DFT results

## AuGaO2 [No. 194], neutral gold vacancy defect (Vac_Au), 32-atom supercell, referenced to the pure elements
DFT-PBE results
E_form: 0.04 eV

## SnSiGe2 [I-42d], neutral Ge-on-Sn antisite, under -3% of biaxial strain in the (001) plane, 32-atom cell, from the pure elements
DFT-PBE results
remark: doubtful: it includes the strain energy of another functional's geometry
E_form: -0.28 eV

## Hg6SeTe5 [No. 156], neutral mercury vacancy defect (Vac_Hg) (site 2 of 6), 36-atom supercell, referenced to the pure elements
PBE+D3(BJ) results
remark: doubtful: it includes the strain energy of another functional's geometry
E_form: 1.96 eV

## Si4GeC3 [No. 215], neutral silicon-on-germanium antisite (Si_Ge), 32-atom supercell, referenced to the pure elements
DFT-PBE results
E_form: -0.38 eV

## K4HgP2 [No. 166], neutral phosphorus-on-mercury antisite (P_Hg), 28-atom supercell, referenced to the pure elements
PET-OMat-S (machine-learned potential) results
E_form: 0.43 eV

## Na3VO4 [I-42m], neutral H interstitial, under +2.4% of biaxial strain in the (001) plane, 32-atom cell, from the pure elements
DFT (r2SCAN) results
remark: doubtful: it includes the strain energy of another functional's geometry
E_form: 1.17 eV

## InGaNAs [No. 156], neutral interstitial copper (Cu_i), 36-atom supercell, referenced to the pure elements
DFT (r2SCAN) results
E_form: 1.75 eV

## Mg2GeO4 [No. 227], neutral oxygen vacancy defect (Vac_O), 28-atom supercell, referenced to the pure elements
DFT (r2SCAN) results
E_form: 4.98 eV